DFT results

CdBeZn2Se2Te2 [Cmm2] | DFT-r2SCAN | density ρ 5.410 g/cm^3 | average nearest-neighbor distance 2.441 Å | cell parameter a 8.371 Å | unit cell dimension b 8.390 Å | c 5.815 Å | mean Be-site bond distance (CN = 4) 2.390 Å
rock-salt SrSe [Fm-3m] | DFT-PBEsol | density ρ 4.630 g/cm^3 | average nearest-neighbor distance 3.103 Å | cell parameter a 6.206 Å | mean Sr-site bond distance (CN = 6) 3.103 Å [observed: density 4.54 g/cm³, a = 6.234 Å (rock-salt (B1))]
NaBiSe2 [P4/mmm] | DFT-PBE | density ρ 6.119 g/cm^3 | average nearest-neighbor distance 2.907 Å [observed: NaBiSe2 (NaCl type, disordered cations, Fm-3m): density 6.4 g/cm³ (powder, pycnometer)]
Be2NaGe2 [P4/nmm] | DFT-r2SCAN | density ρ 4.034 g/cm^3 | average nearest-neighbor distance 2.463 Å | cell parameter a 3.868 Å | c 10.25 Å | mean Na-site bond distance (CN = 16) 3.087 Å